Formula	Symmetry	Theory	Plasma frequency [eV]	Rms Fermi velocity [×10⁵ m/s]	Resistivity times mean free path [×10⁻¹⁶ Ω m²]	Lowest plasma frequency [eV]	Highest plasma frequency [eV]	Resistivity times mean free path along best axis [×10⁻¹⁶ Ω m²]
Sr₂Zn₂Bi₃	C2/m	r²SCAN+rVV10	0.60	3.64	521	0.31	0.83	282